Task: estimate the PBE result for a (010)-oriented surface of CoFe2Mn (Imm2, orthorhombic) (4.0 Å film).
Answer: work function φ 4.59 eV

Q: What does optB88-vdW give for TaNb5N6 (P-6m2)?
A: The density of states within about 0.4 eV of the Fermi energy is 0.145 states/eV per atom.

Task: estimate the rev-vdW-DF2 result for an isolated sheet of PbO (Pmn2_1, orthorhombic) (1 layer).
Answer: formation enthalpy -1.17 eV per atom

Q: What does HSE06+D3(BJ) give for the (100) surface of In3P2Sb (I-4m2) (6.5 Å film)?
A: The EA is 4.39 eV.

Task: estimate the HSE06@PBE result for a (110)-oriented surface of Cs2SiF6 (Fm-3m, cubic) (9.4 Å film).
Answer: theoretical minimum direct band gap 8.543 eV

Task: estimate the rev-vdW-DF2 result for PtZrS2Te2 (Pm, monoclinic).
Answer: lattice parameter along the a axis 6.165 Å, b 3.775 Å, unit cell dimension c 6.170 Å, theoretical density 7.005 g/cm^3, average nearest-neighbor distance 2.564 Å and conventional-cell β 90.52 degrees

Task: estimate the LDA result for an isolated sheet of W2S3Se (Pmn2_1, orthorhombic) (1 layer) (remark: doubtful).
Answer: ionization energy 5.91 eV

Q: What does PBEsol give for a bismuth atom occupying a tellurium lattice site (Bi_{Te}) (site 1 of 3) in PtSeTe (Cm, monoclinic) (1 in 9)?
A: The density of states within about 0.4 eV of the Fermi energy is 0.353 states/eV per atom.

Q: What does rSCAN give for TiHfZrNbO8 (Pmmm)?
A: The magnetization M is 0.04 μB per atom.

Q: What does LDA give for ScLi6Na (R-3m, rhombohedral)?
A: The density of states within about 0.4 eV of the Fermi energy is 0.815 states/eV per atom.

Q: What does HSE06@PBE give for an isolated sheet of Bi2S3?
A: The theoretical largest E_g near the Fermi energy is 2.181 eV and the theoretical occupied-unoccupied gap is 2.181 eV.

Q: What does PBEsol give for a (100)-oriented surface of Mo5Nb (P2/m, monoclinic) (5.5 Å film) (remark: doubtful: it includes the strain energy of another functional's geometry)?
A: The surface energy σ is 3.53 J/m².